Computed values

| compound | space group | method | lowest optical phonon frequency at Γ (imaginary shown as negative) [1/cm] |
|---|---|---|---|
| wolframite-type GaTaO4 | P2/c | DFT-r2SCAN | 116.0 |